Within PBE0@PBE, HfGeTe4(110) [Cmc2_1] (7.7 Å thick) is found to have a calculated smallest direct gap of 1.645 eV.
YCl3 [P6_3/m] was studied in DFT (PBE) (remark: doubtful: it includes the strain energy of another functional's geometry), where its formation energy equals -2.28 eV per atom. In the lab, YCl3 (monoclinic, C2/m) shows a formation enthalpy of -1000 kJ/mol (298 K).